compound	space group	case	theory	remark	result
BaAl2HfO6	R-3, #148	-	vdW-DF2	-	cell volume per atom 15.4 A^3/atom
TaSi5CGe5	P3m1, #156	-	MS0	-	electronic density of states near the Fermi level (within about 0.4 eV) 0.361 states/eV per atom
TiPtSi2	Pmmm	-1% uniaxial strain along [010]	DFT-PBEsol	-	cell volume per atom 13.9 A^3/atom
Sn2CdHgTe4	P2/m, #10	-	N12	doubtful: it includes the strain energy of another functional's geometry	heat of formation -0.17 eV atom⁻¹
ScAg5As	P4/mmm, #123	-1% biaxial strain in the (001) plane	hybrid DFT (HSE06)	-	cell volume per atom 19.5 A^3/atom
NpAlGa	P6/mmm	+3.6% biaxial strain in the (0001) plane	PBEsol+SOC	-	total magnetic moment per atom 1.08 μB/atom
Fe2Pt3Pd7	C2/m	+5.4% shear strain between [010] and [100]	hybrid DFT (HSE06)	-	electronic density of states near the Fermi level (within about 0.4 eV) 0.505 states/eV per atom; spin polarisation of the electronic states near the Fermi level -46.73 %; maximum spin magnetic moment on a single atom 3.816 μB; strain energy Es 10.91 meV atom⁻¹; shear component of the stress tensor 4.310 GPa
Nb3Mo2VC2N4	Cm, #8	-	DFT-PBEsol	-	heat of formation -0.73 eV atom⁻¹
CdSbAs	P3m1, #156	-	hybrid DFT (HSE06)	doubtful	mean Fermi velocity ⟨vF⟩ 9.726 10⁵ m/s
Fe3As2O8	P-1	+2% biaxial strain in the (001) plane, other dimensions held	DFT (r2SCAN)	-	total magnetic moment per atom 0.92 μB/atom
Cs4Ag2PAs	Amm2, #38	-0.8% biaxial strain in the (100) plane	PET-MAD-S 1.6 (machine-learned potential)	-	cell volume per atom 35.6 A^3/atom
Sn2Hg2ZnSe5	I-4m2, #119	-	PET-MAD-S 1.6 (machine-learned potential)	-	cell volume per atom 31.3 A^3/atom